{"formula": "aqueous oxidation of the Si-Sb bond of SiH2(OH)-SbH2 (a cluster model of antimony-doped silicon) by H2O2 with F⁻", "case": "stepwise oxidation mechanism, with 3 additional explicit waters, etchant as a preformed complex at 1 M", "xc": "r2SCAN-D4/SMD//B3LYP-D4", "remark": "this method missed its lab check", "Gibbs energy barrier at 25 °C (largest rise from the reactants or any minimum reached first) [kJ/mol]": 56.6, "log10 of the Eyring rate per bond in s⁻¹ (25 °C, 1 mol/L of preassociated etchant)": 2.9}
{"formula": "elemental ruthenium", "sg": "P6₃/mmc, hexagonal", "case": "single F atom in the ruthenium vacancy (V_Ru), shifted away from the vacancy centre,, 96-atom host supercell", "xc": "DFT (r2SCAN)", "remark": "not checked against measurements", "site preference energy (by which it's more stable than interstitial F, with any replaced atom going to the bulk) [eV]": 1.45}